First-principles data

compound; symmetry; case; theory; remark; electronic DOS in a window of about ±0.2 eV centered on the Fermi energy [states/eV per atom]
SnCuBa(100) surface; P4/nmm; 11.7 Å film; DFT (r2SCAN); doubtful; 0.483
RuCu2Al6; P-3m1; -; r2SCAN+SOC; doubtful; 0.366